Simulation summary

We ran HSE06 on Al on Ge's site next to Si on Ge's site in α-quartz GeO2 (P3121) (charge +1, spin 1, about C1 symmetry, nucleus: O with 1 Si at 1.60 Å and 1 Ge at 1.76 Å, 4.94 Å from the atom with the most spin) and found that its ¹⁷O A_iso is -4.01 MHz, its ¹⁷O anisotropic HFCC A_aniso (A∥ = A_iso + 2A_aniso) is -5.67 MHz, its C_Q(¹⁷O) is -6.12 MHz, its asymmetry parameter of the electric-field-gradient (EFG) tensor is 0.19, its spin-up minus spin-down electron count in the atom's Voronoi cell is 0.062 electrons and its s contribution to the site's PAW-sphere spin magnetisation is 0.002 electrons.

We ran DD-PBE0 on HSE06 geometries on a complex of a silicon atom occupying an aluminum lattice site and an oxygen interstitial in alpha-Al2O3 (R-3c) (charge 0, spin 1/2, about C1 symmetry, nucleus: O with 1 Si at 1.70 Å and 3 Al at 1.90 to 2.02 Å, 2.08 Å from the atom with the most spin) (remark: this charge is never the stable one) and found that its ¹⁷O A_iso is -41.5 MHz, its ¹⁷O anisotropic HFCC A_aniso (A∥ = A_iso + 2A_aniso) is -7.19 MHz, its C_Q(¹⁷O) is 2.25 MHz and its spin-up minus spin-down electron count in the atom's Voronoi cell is 0.040 electrons.

When a palladium atom occupying a zirconium lattice site in monoclinic ZrO2 (P2_1/c) (charge -3, spin 1/2, about C1 symmetry, nucleus: O with 2 Zr at 1.95 to 2.06 Å and 1 Pd at 2.09 Å, 2.09 Å from the atom with the most spin) is calculated with HSE06, the ¹⁷O A_iso is -46.0 MHz, the ¹⁷O anisotropic HFCC A_aniso (A∥ = A_iso + 2A_aniso) is -6.03 MHz, the C_Q(¹⁷O) is -1.68 MHz, the asymmetry parameter of the electric-field-gradient (EFG) tensor is 0.31, the spin-up minus spin-down electron count in the atom's Voronoi cell is 0.039 electrons and the s contribution to the site's PAW-sphere spin magnetisation is 0.005 electrons.

We ran DD-PBE0 on HSE06 geometries on a complex of a magnesium atom occupying a silicon lattice site and an interstitial copper atom in quartz (SiO2) (P3_221) (charge +2, spin 3/2, about C1 symmetry, nucleus: O with 1 Si at 1.63 Å, 1 Cu at 1.85 Å and 1 Mg at 1.92 Å, 3.13 Å from the atom with the most spin) and found that its ¹⁷O A_iso is -10.9 MHz, its ¹⁷O anisotropic HFCC A_aniso (A∥ = A_iso + 2A_aniso) is -3.26 MHz, its C_Q(¹⁷O) is 4.06 MHz and its spin-up minus spin-down electron count in the atom's Voronoi cell is 0.056 electrons.

We ran HSE06 on a complex of a gallium atom occupying a tin lattice site and a niobium atom occupying a tin lattice site in rutile SnO2 (P4_2/mnm) (charge +1, spin 1/2, about Cs symmetry, nucleus: O with 1 Ga at 2.17 Å and 2 Sn at 2.19 to 2.21 Å, with the most spin) and found that its ¹⁷O A_iso is -52.9 MHz, its ¹⁷O anisotropic HFCC A_aniso (A∥ = A_iso + 2A_aniso) is -132 MHz, its C_Q(¹⁷O) is -13.3 MHz, its asymmetry parameter of the electric-field-gradient (EFG) tensor is 0.17, its spin-up minus spin-down electron count in the atom's Voronoi cell is 0.904 electrons and its s contribution to the site's PAW-sphere spin magnetisation is 0.013 electrons.

We ran PBEsol on HSE06 geometries on Be on Ga's site next to Ti on Ga's site in beta-Ga2O3 (C2/m) (charge +1, spin 1/2, on the Ga site with 4 O at a mean 1.84 Å and the Ga site with 6 O at a mean 2.00 Å, about Cs symmetry, nucleus: O with 1 Be at 1.92 Å and 2 Ga at 2.10 Å, with the most spin) and found that its ¹⁷O A_iso is -26.6 MHz, its ¹⁷O anisotropic HFCC A_aniso (A∥ = A_iso + 2A_aniso) is -95.2 MHz, its C_Q(¹⁷O) is -8.64 MHz and its spin-up minus spin-down electron count in the atom's Voronoi cell is 0.660 electrons.

When a complex of a calcium atom occupying an yttrium lattice site and an interstitial hydrogen atom in C-type Y2O3 (charge -1, spin 1/2, on the Y site with 6 O at a mean 2.28 Å, about C1 symmetry, nucleus: O with 4 Y at 2.26 to 2.31 Å and 1 H at 2.50 Å, 2.5 Å from the atom with the most spin) is calculated with r²SCAN on HSE06 geometries (remark: this charge is never the stable one; in a test radical the isotropic part was over 25% off the all-electron value), the ¹⁷O A_iso is -17.4 MHz and the ¹⁷O anisotropic HFCC A_aniso (A∥ = A_iso + 2A_aniso) is -9.40 MHz.

When a complex of a lanthanum atom occupying a hafnium lattice site and a zirconium atom occupying a hafnium lattice site in monoclinic HfO2 (P2_1/c) (charge 0, spin 1/2, about C1 symmetry, nucleus: O with 2 Hf at 2.04 to 2.10 Å, 1 O at 2.09 Å and 1 La at 2.36 Å, with the most spin) is calculated with DD-PBE0 on HSE06 geometries, the ¹⁷O A_iso is -53.2 MHz, the ¹⁷O anisotropic HFCC A_aniso (A∥ = A_iso + 2A_aniso) is -80.4 MHz, the C_Q(¹⁷O) is -8.09 MHz and the spin-up minus spin-down electron count in the atom's Voronoi cell is 0.485 electrons.

When a complex of a fluorine atom occupying an oxygen lattice site and a lanthanum atom occupying a zirconium lattice site in tetragonal ZrSiO4 (I4_1/amd) (charge -1, spin 1/2, about Cs symmetry, nucleus: O with 1 Si at 1.62 Å and 2 Zr at 2.06 to 2.35 Å, 2.35 Å from the atom with the most spin) is calculated with r²SCAN on HSE06 geometries (remark: this charge is never the stable one; in a test radical the isotropic part was over 25% off the all-electron value), the ¹⁷O A_iso is 0.25 MHz and the ¹⁷O anisotropic HFCC A_aniso (A∥ = A_iso + 2A_aniso) is -0.70 MHz.

We ran DD-PBE0 on HSE06 geometries on a complex of a boron atom occupying a silicon lattice site and a phosphorus atom occupying a silicon lattice site in zircon-type HfSiO4 (charge -1, spin 1/2, about C1 symmetry, nucleus: O with 1 P at 1.68 Å and 2 Hf at 2.11 to 2.18 Å, 1.68 Å from the atom with the most spin) (remark: this charge is never the stable one) and found that its ¹⁷O A_iso is -151 MHz, its ¹⁷O anisotropic HFCC A_aniso (A∥ = A_iso + 2A_aniso) is -27.6 MHz, its C_Q(¹⁷O) is -4.13 MHz and its spin-up minus spin-down electron count in the atom's Voronoi cell is 0.172 electrons.

When a complex of a carbon atom occupying an oxygen lattice site and a scandium atom occupying a hafnium lattice site in HfZrO4 (Pc) (polar orthorhombic phase, Hf and Zr in alternate (001) planes, charge +2, spin 1/2, on the O site with 1 Hf and 2 Zr at a mean 2.11 Å, about C1 symmetry, nucleus: O with 1 C at 1.36 Å, 1 Sc at 2.17 Å, 1 Hf at 2.21 Å and 1 Zr at 2.60 Å, 1.36 Å from the atom with the most spin) is calculated with DD-PBE0 on HSE06 geometries, the ¹⁷O A_iso is -12.0 MHz, the ¹⁷O anisotropic HFCC A_aniso (A∥ = A_iso + 2A_aniso) is -19.4 MHz, the C_Q(¹⁷O) is -7.31 MHz and the spin-up minus spin-down electron count in the atom's Voronoi cell is 0.112 electrons.

When a complex of a gallium atom occupying a magnesium lattice site and a scandium atom occupying a magnesium lattice site in periclase (MgO) (charge +1, spin 1/2, about C2v symmetry, nucleus: O with 5 Mg at 2.07 to 2.13 Å and 1 Ga at 2.17 Å, 2.17 Å from the atom with the most spin, mean of 2 alike) is calculated with DD-PBE0 on HSE06 geometries (remark: this charge is never the stable one), the ¹⁷O A_iso is -121 MHz, the ¹⁷O anisotropic HFCC A_aniso (A∥ = A_iso + 2A_aniso) is -12.2 MHz, the C_Q(¹⁷O) is -1.14 MHz and the spin-up minus spin-down electron count in the atom's Voronoi cell is 0.083 electrons.

When Co on La's site in hexagonal La2O3 (P-3m1) (charge -2, spin 1, about C1 symmetry, nucleus: O with 1 Co at 1.91 Å and 3 La at 2.39 to 2.43 Å, 1.91 Å from the atom with the most spin, mean of 2 alike) is calculated with PBEsol on HSE06 geometries, the ¹⁷O A_iso is -1.60 MHz, the ¹⁷O anisotropic HFCC A_aniso (A∥ = A_iso + 2A_aniso) is -3.08 MHz, the C_Q(¹⁷O) is -2.33 MHz and the spin-up minus spin-down electron count in the atom's Voronoi cell is 0.049 electrons.

We ran PBEsol on HSE06 geometries on a rhodium atom occupying a zinc lattice site in zincite (ZnO) (charge 0, spin 3/2, about C3v symmetry, nucleus: O with 4 Zn at 1.97 to 1.99 Å, 3.21 Å from the atom with the most spin) and found that its ¹⁷O A_iso is -2.66 MHz, its ¹⁷O anisotropic HFCC A_aniso (A∥ = A_iso + 2A_aniso) is -0.55 MHz, its C_Q(¹⁷O) is 0.20 MHz and its spin-up minus spin-down electron count in the atom's Voronoi cell is 0.011 electrons.

When a rhodium atom occupying a titanium lattice site in rutile (TiO2) (charge 0, spin 1/2, about C2h symmetry, nucleus: O with 2 Ti at 1.90 to 1.96 Å and 1 Rh at 2.00 Å, 2.0 Å from the atom with the most spin, mean of 2 alike) is calculated with r²SCAN on HSE06 geometries (remark: in a test radical the isotropic part was over 25% off the all-electron value), the ¹⁷O A_iso is -2.53 MHz and the ¹⁷O anisotropic HFCC A_aniso (A∥ = A_iso + 2A_aniso) is -3.59 MHz.

When a rhodium atom occupying a gallium lattice site in monoclinic InGaZnO4 (P2/m) (Ga and Zn ordered in rows, charge 0, spin 1, about Cs symmetry, nucleus: O with 2 Zn at 1.96 to 1.97 Å, 1 Rh at 2.02 Å and 1 Ga at 2.08 Å, 2.02 Å from the atom with the most spin) is calculated with HSE06, the ¹⁷O A_iso is -29.7 MHz, the ¹⁷O anisotropic HFCC A_aniso (A∥ = A_iso + 2A_aniso) is 7.78 MHz, the C_Q(¹⁷O) is -2.91 MHz, the asymmetry parameter of the electric-field-gradient (EFG) tensor is 0.89, the spin-up minus spin-down electron count in the atom's Voronoi cell is 0.187 electrons and the s contribution to the site's PAW-sphere spin magnetisation is 0.008 electrons.